non-crystalline HfO2 with 6.7 surface OH groups per square nanometer, reaction O-H* + HfCp(OMe)3 → O-Hf(C5H5)(OMe)2* + MeOH (HfCp(OMe)3 = (cyclopentadienyl)trimethoxohafnium) at a full inhibitor layer of aniline (bound by aniline + OH* → C6H6N* + H2O; 4.2 per nm²), lateral cell area: 1.19 nm²
functional: optB88-vdW//r2SCAN+rVV10
remark: not checked against measurements; a surface atom is drawn up, over an unknown barrier; an unconfirmed saddle; one patch of a glass that a learned potential made
transition-state energy (relative to the separated reactants): 1.21 eV
activation barrier (from the adsorbed state): 2.06 eV
shift of the transition-state energy by the inhibitor (inhibited less uninhibited surface, each at its best site): 3.07 eV

clean W(110), reaction Ru(tmm)(CO)3 → Ru(tmm)(CO)2* + CO* (Ru(tmm)(CO)3 = tricarbonyl(trimethylenemethane)ruthenium) at a full inhibitor layer of butanal (bound by butanal → C4H7O* + ½ H2; 4.0 per nm²), less one molecule per cell,, lateral cell area: 1.48 nm²
functional: rev-vdW-DF2//r2SCAN+rVV10
remark: not checked against measurements; the inhibitors move aside, over an unknown barrier; the top may be a constrained point on the way into the layer; the top may be too high
transition-state energy (relative to the separated reactants): 0.56 eV

bare TiN(100), reaction Ru(tmm)(CO)3 → Ru(tmm)(CO)2* + CO* (Ru(tmm)(CO)3 = tricarbonyl(trimethylenemethane)ruthenium) at a full inhibitor layer of methanesulfonic acid (bound by MeSO3H → CH3SO3* + ½ H2; 5.6 per nm²), 1.78 nm² cell
functional: r2SCAN+rVV10
remark: not checked against measurements; a surface atom is drawn up, over an unknown barrier; from a constrained structure, not a true saddle; its electronic state is in doubt
transition-state energy (relative to the separated reactants): 5.59 eV
activation barrier (from the adsorbed state): 6.00 eV
shift of the transition-state energy by the inhibitor (inhibited less uninhibited surface, each at its best site): 6.36 eV

non-crystalline SiO2 with 4.1 surface OH groups per square nanometer, reaction [C8H18O3P]* + Ru(tmm)(CO)3 → [C8H18O3P]Ru(tmm)(CO)2* + CO (Ru(tmm)(CO)3 = tricarbonyl(trimethylenemethane)ruthenium) at a full inhibitor layer of octylphosphonic acid (bound by OctPO3H2 + OH* → PC8H18O3* + H2O; 4.1 per nm²), lateral cell area: 1.45 nm²
functional: ωB97M-V//r2SCAN+rVV10
remark: not checked against measurements; from a constrained structure, not a true saddle; one patch of a glass that a learned potential made; the slab has a lower form
transition-state energy (relative to the separated reactants): 3.77 eV
activation barrier (from the adsorbed state): 4.44 eV

clean Ru(0001), reaction [C6H5N]H* + Ru(acac)3 → [C6H5N]Ru(acac)2* + Hacac (Ru(acac)3 = tris(acetylacetonato)ruthenium) at a full inhibitor layer of aniline (bound by aniline → C6H6N* + ½ H2; 1.9 per nm²), lateral cell area: 1.57 nm²
functional: optB88-vdW//r2SCAN+rVV10
remark: not checked against measurements; the top may be a constrained point on the way into the layer
transition-state energy (relative to the separated reactants): -0.46 eV
activation barrier (from the adsorbed state): 0.80 eV